Formula & Symmetry & Case & Theory & Result \\
\hline
cubic BaAuGe & P2_13 & Sb replacing Ge (Sb_Ge), 1 in 8 & r2SCAN & unit-cell edge length a 6.988 Å; average distance from the dopant site to its 3 nearest neighbors 2.741 Å; atomic volume change ΔΩ/Ω_0 2.093 % \\
tetragonal CuTiGe & I4/mmm & - & r2SCAN & unit-cell edge length a 3.634 Å; unit cell dimension c 13.13 Å \\
MgPtPd4 & Cmmm & - & r2SCAN & unit-cell edge length a 3.921 Å; b lattice parameter 11.71 Å; unit cell dimension c 3.936 Å; density ρ 11.86 g/cc; ⟨d_NN⟩ 2.753 Å; minimum interatomic distance 2.748 Å \\
D03 Fe3Al & - & Hf replacing Al (Hf_Al), 1 in 8 & r2SCAN & unit-cell edge length a 5.831 Å; average distance from the dopant site to its 8 nearest neighbors 2.572 Å; atomic volume change ΔΩ/Ω_0 2.365 % \\
cubic Mg6Bi2N & Fm-3m & - & r2SCAN & unit-cell edge length a 9.012 Å; density ρ 5.244 g/cc; ⟨d_NN⟩ 2.406 Å; minimum interatomic distance 2.182 Å \\
trigonal Mg3Y3Rh2Zn & P31m & Hf replacing Y (Hf_Y), 1 in 9 & r2SCAN & unit-cell edge length a 7.389 Å; unit cell dimension c 3.982 Å; average distance from the dopant site to its 11 nearest neighbors 3.060 Å; atomic volume change ΔΩ/Ω_0 -1.446 % \\
rhombohedral Y4Ir2Pd & R-3m & - & r2SCAN & unit-cell edge length a 4.835 Å; unit cell dimension c 23.65 Å; density ρ 8.807 g/cc; ⟨d_NN⟩ 2.933 Å; minimum interatomic distance 2.918 Å \\
tetragonal SrRhAl4Si2 & P4/mmm & Hg replacing Al (Hg_Al), 1 in 16 & r2SCAN & unit-cell edge length a 4.212 Å; unit cell dimension c 8.366 Å; average distance from the dopant site to its 9 nearest neighbors 2.848 Å; atomic volume change ΔΩ/Ω_0 1.040 % \\
tetragonal Ge4Si & I4_1/amd & - & r2SCAN & unit-cell edge length a 3.979 Å; unit cell dimension c 28.04 Å \\
TaMoTe4 & - & Sb replacing Te (Sb_Te) (site 2 of 4) in a sheet, 1 in 24 & r2SCAN & unit-cell edge length a 3.383 Å; b lattice parameter 6.507 Å; height difference Δz between the highest and lowest atoms 4.372 Å; average distance from the dopant site to its 3 nearest neighbors 2.853 Å; ΔA_atom/A_atom -0.259 % \\
LaRh2PtB & P2/m & - & r2SCAN & unit-cell edge length a 4.254 Å; b lattice parameter 4.320 Å; unit cell dimension c 4.318 Å \\
monoclinic In3P2Sb & Cm & Ga replacing In (Ga_In) (site 1 of 6), 1 in 18 & r2SCAN & unit-cell edge length a 14.34 Å; b lattice parameter 4.298 Å; unit cell dimension c 12.23 Å; average distance from the dopant site to its 4 nearest neighbors 2.512 Å; atomic volume change ΔΩ/Ω_0 -1.192 % \\